At the transition-state theory on r2SCAN+rVV10 level, bis(cyclopentadienyl)ruthenium adsorbed on a full inhibitor layer of bis(dimethylamino)dimethylsilane (bound by SiMe2(NMe2)2 + H* → SiC4H12N* + C2H7N; 2.1 per nm²) on amorphous SiO2 with 4.1 OH per 100 Å² of surface (1.45 nm² cell) (remark: not checked against measurements; one patch of a glass that a learned potential made; the slab has a lower form; with estimated vibrations) shows an Arrhenius parameter Ea of molecular desorption at 250 °C of 0.60 eV, a log10 of the desorption prefactor of the molecularly adsorbed species in s⁻¹ at 250 °C of 16.3, a log10 of the first-order rate constant for molecular desorption in s⁻¹ at 150 °C of 9.1, a log10 of the first-order rate constant for molecular desorption in s⁻¹ at 250 °C of 10.5 and a log10 of the first-order rate constant for molecular desorption in s⁻¹ at 350 °C of 11.4.